Simulation summary

crystal; symmetry; theory; electron effective mass m* [m0]
GeN₄SiZn₂; Pc; mBJ; 0.31